Calculated properties

tetragonal NiRh8 (space group I4/mmm), (001) surface, film thickness 5.6 Å / r2SCAN+SOC / electron work function: 4.93 eV
CrIr2Zn (space group P4/mmm), (110) surface, 7.7 Å film / HSE / electron work function: 5.05 eV
orthorhombic Nb2Hf2CN2 (space group Imm2), (010) surface, film thickness 11.2 Å / HSE / electron work function: 3.17 eV
rhombohedral Pt3Ba (space group R-3m), (11-20) surface, film thickness 9.1 Å / GGA-PBEsol / electron work function: 3.99 eV
Sr2Ca2SbBiO (space group I4mm), (100) surface, 7.1 Å film / r2SCAN+rVV10 / electron work function: 3.39 eV
monoclinic Ru3Cu2O8 (space group C2/m), (100) surface, film thickness 14.1 Å / GGA-PBEsol (remark: doubtful) / electron work function: 5.36 eV
tetragonal AgAuZr2 (space group I4/mmm), (100) surface, film thickness 8.5 Å / r2SCAN+SOC / electron work function: 3.67 eV
orthorhombic In2RhBa (space group Cmcm), (001) surface, film thickness 12.0 Å / rMS-RPBEl / electron work function: 3.41 eV
tetragonal Al8In (space group I4/mmm), (100) surface, film thickness 4.4 Å / GGA-PBEsol / electron work function: 4.29 eV
tetragonal Co2MgB2 (space group I4/mmm), (100) surface, film thickness 5.1 Å / SCAN+rVV10 / electron work function: 4.70 eV
Ti6N5 (space group C2/m), (110) surface, 8.5 Å film / HSE / electron work function: 3.16 eV
tetragonal ZnAgAu2 (space group P4/mmm), (110) surface, film thickness 6.3 Å / WC (remark: doubtful) / electron work function: 4.58 eV
trigonal SnPd2Se3 (space group P-3m1), (0001) surface, film thickness 10.0 Å / r²SCAN / electron work function: 4.77 eV
tetragonal AlCu2Ag (space group P4mm), (110) surface, film thickness 6.5 Å / LDA (remark: doubtful: the k-mesh, or the interpolation on it, may be too coarse) / electron work function: 4.87 eV
Ga2S2Te (space group R-3m), sheet, 2 layers / rVV10 / electron work function: 5.45 eV
tetragonal Sn2Co2Ca (space group I4/mmm), (100) surface, film thickness 8.3 Å / GGA-PBEsol / electron work function: 4.10 eV
Ag2Sc2C, (11-20) film, roughly 10 angstroms thick, using the ordered phase's crystallographic axes, outermost scandium atoms replaced by lutetium / r²SCAN / electron work function: 2.93 eV
orthorhombic W2VSi6 (space group C222), (001) surface, film thickness 6.4 Å / r2SCAN+SOC / electron work function: 4.29 eV
Sc7Co2S2 (space group Imm2), (010) surface, 13.5 Å film / r2SCAN+rVV10 / electron work function: 3.92 eV
trigonal In7Mg2 (space group P-31m), (0001) surface, film thickness 14.4 Å / HSEsol / electron work function: 4.15 eV
tetragonal Al2PtRhLa (space group P4/nmm), (100) surface, film thickness 6.5 Å / r²SCAN / electron work function: 3.86 eV
rhombohedral Ti2GeN (space group R-3m), (11-20) surface, film thickness 7.5 Å / HSE / electron work function: 3.32 eV
orthorhombic Ni3RhSi2 (space group Pmc21), (010) surface, film thickness 13.8 Å / HSE (remark: doubtful) / electron work function: 4.61 eV
hexagonal AlAu (space group P63/mcm), (0001) surface, film thickness 7.1 Å / optB88-vdW / electron work function: 4.83 eV
Cu6La2Sr, (10-10) film, thickness ≈ 13 Å, indexed as {11-20} in the underlying hexagonal cell / WC / electron work function: 3.00 eV
SnAu, (110) film, about 15 Å thick, with Al for the outermost Sn / GGA-PBEsol (remark: doubtful) / electron work function: 4.72 eV
cubic AlCu2Pt (space group F-43m), (110) surface, film thickness 8.4 Å / HSE12s / electron work function: 4.82 eV
tetragonal SnTiZr (space group I4/mmm), (100) surface, film thickness 7.9 Å / HSE / electron work function: 4.04 eV
MgRh2Bi4 (space group R-3m), (10-11) surface, 11.6 Å film / HISS / electron work function: 4.23 eV
AlGaSc, (001) film, roughly 8 angstroms thick, using the ordered phase's crystallographic axes, outermost gallium atoms replaced by cadmium / LDA / electron work function: 3.38 eV
hexagonal GaPd2Sr (space group P63/mmc), (10-10) surface, film thickness 11.3 Å / GGA-PBEsol / electron work function: 3.44 eV
CdSn5Se6 (space group C2/m), (010) surface, 6.3 Å film / GGA-PBEsol / electron work function: 4.41 eV